Ni<sub>3</sub>RhAl<sub>4</sub> [Im-3m, #229]
functional: PBE
energy of formation: -0.7 eV/atom

OsC<sub>2</sub> [Pmmn, #59]
functional: r2SCAN
energy of formation: 0.9 eV/atom

carborundum [P-6m2, #187]
functional: PBEsol
energy of formation: 1.0 eV/atom
experiment: SiC (3C, F-43m): formation enthalpy -62.7 kJ/mol (298 K)

Al2NbRu3 [P4/mmm]
functional: PBE
remark: doubtful: it includes the strain energy of another functional's geometry
energy of formation: -0.6 eV/atom

Sb<sub>2</sub>AlP<sub>3</sub> [I-4m2, #119]
functional: PET-OMAD-S (machine-learned potential)
energy of formation: 0.2 eV/atom

TaWMoN3 [P3m1]
functional: r2SCAN
energy of formation: -0.6 eV/atom

Ti<sub>3</sub>CN<sub>2</sub> [I4/mmm, #139]
functional: PBEsol
energy of formation: -1.6 eV/atom

Heusler TiCu<sub>2</sub>In [Fm-3m, #225]
functional: rev-vdW-DF2
remark: doubtful: it includes the strain energy of another functional's geometry
energy of formation: -0.1 eV/atom

B2 MgRh
functional: PBEsol
energy of formation: -0.4 eV/atom

HfTi<sub>2</sub>CN<sub>2</sub> [P3m1, #156]
functional: r2SCAN
energy of formation: -1.6 eV/atom

WMoGe2Si2 [P4/mmm]
functional: MACE-MPA-0 (machine-learned potential)
energy of formation: -0.2 eV/atom

A15 V<sub>3</sub>Co
functional: PBEsol
energy of formation: -0.2 eV/atom

TiTaW2 [P4/mmm]
functional: PBE+rVV10L
energy of formation: 0.0 eV/atom

β-NiZn [Pm-3m, #221]
functional: PBE
energy of formation: -0.2 eV/atom

BaSr3 [Fm-3m]
functional: PBE+D3
remark: doubtful: it includes the strain energy of another functional's geometry
energy of formation: 0.0 eV/atom

half-Heusler YAuPb
functional: PET-OMAD-S (machine-learned potential)
energy of formation: -0.7 eV/atom